First-principles data

* Ca3Fe2Zr2SiO12 (space group I4_1/acd, No. 142): r2SCAN+U hole mass (in the ab plane) 44 m_e, hole mass (along c) 7.9 m_e
* MnPdCuAu (space group I-4m2, No. 119): DFT (r2SCAN) nearest neighbours (Mn–Au) 2.72 Å, nearest neighbours (Mn–Pd) 2.72 Å, nearest neighbours (Pd–Cu) 2.72 Å
* ordered Mg1.5Zn0.5Pd (space group P4/mmm, No. 123): DFT (r2SCAN) states at the Fermi level 0.33 per eV per atom
* CaLaRh2 (space group P4/mmm, No. 123): DFT (r2SCAN) resistivity times mean free path along worst axis 25.7 ×10⁻¹⁶ Ω m²
* HfCrCo4 (space group F-43m, No. 216): DFT (r2SCAN) unscreened plasma energy of free electrons 3.57 eV, lowest plasmon 9.36 eV, plasmonic quality −ε1/ε2 at 633 nm 0.09, sunlight absorbed by an opaque piece 38 %, daylight through a 10 nm film 18 %, mean interband ε2 from 800 to 2500 nm 48
* ZnSb2 (space group P4_32_12, No. 96): r2SCAN+rVV10 electrons per atom (filled shells, Zn 3d) 10, band centre from the valence band top (filled shells, Zn 3d) -6.98 eV, electrons per atom (filled shells, Sb 5s) 1.7, band centre from the valence band top (filled shells, Sb 5s) -9.17 eV, electrons per atom (filled shells, Sb 5p) 3.7, band centre from the valence band top (filled shells, Sb 5p) -2.52 eV
* KCaMoCl6 (space group P-31c, No. 163): r2SCAN+U+rVV10 site moments (Mo) 2.17 μB
* Mg4Ir7Ge6 (space group Im-3m, No. 229): DFT (r2SCAN) absorption of a small sphere in water (400 to 700 nm) 9.4 μm²/μm³, absorption of a small sphere in water (700 to 1350 nm) 5.2 μm²/μm³
* Ag2PbNpCl8 (space group P-1, No. 2): r2SCAN+rVV10 electron mass (at 6° from a) 29 m_e
* LTO La2NiO4: r2SCAN+U electron density of states mass 1.0 m_e, effective density of conduction states at 300 K 2.7e+19 per cm³, distance to the next conduction band of its spin 0.65 eV, hole mass 1.1 m_e, hole density of states mass 2.3 m_e, effective density of valence states at 300 K 8.5e+19 per cm³
* SrNi2Sn2O7 (space group I4/mmm, No. 139): r2SCAN+U elastic constant (C11) 329 GPa, elastic constant (C12) 105 GPa, elastic constant (C13) 95.1 GPa, elastic constant (C33) 270 GPa, elastic constant (C44) 74.6 GPa, elastic constant (C66) 82.8 GPa
* ordered MgHf0.5Zr0.5 (space group P4mm, No. 99): DFT (r2SCAN) unscreened plasma energy of free electrons 4.02 eV, least unscreened plasma energy over polarisations 3.02 eV, lowest plasmon 13.51 eV, plasmonic quality −ε1/ε2 at 633 nm 0.19, sunlight absorbed by an opaque piece 37 %, daylight through a 10 nm film 17 %
* Sr2TmRuO6 (space group P2_1/c, No. 14): DFT (r2SCAN) electron density of states mass 1.9 m_e, effective density of conduction states at 300 K 6.6e+19 per cm³, distance to the next conduction band of its spin 0.38 eV, hole mass 3.2 m_e, hole density of states mass 4.9 m_e, effective density of valence states at 300 K 2.7e+20 per cm³
* orthorhombic perovskite samarium scandium oxide: DFT (r2SCAN) mean Bader basin volume (Sm) 15.2 Å³, mean Bader basin volume (Sc) 8.1 Å³, mean Bader basin volume (O) 13.4 Å³
* Ba6Bi4O (space group P4/mnc, No. 128): r2SCAN+rVV10 bulk modulus 29 GPa
* CaBiUO2 (space group I4mm, No. 107): DFT (r2SCAN) plasma frequency 3.73 eV, rms Fermi velocity 6.98 ×10⁵ m/s, resistivity times mean free path 27.9 ×10⁻¹⁶ Ω m², lowest plasma frequency 0.25 eV, highest plasma frequency 4.56 eV, resistivity times mean free path along best axis 18.6 ×10⁻¹⁶ Ω m²